Calculated properties

When Pd diffusion along the Σ5 (310)[001] symmetric tilt grain boundary in fcc Au is calculated with RPBE (remark: the same calculation in r2SCAN missed its lab check; may depend on the cell's width), the diffusion barrier of the Pd interstitial or interstitialcy along [001] is 0.44 eV and the diffusion barrier of the Pd interstitial or interstitialcy along [13̄0] is 0.44 eV.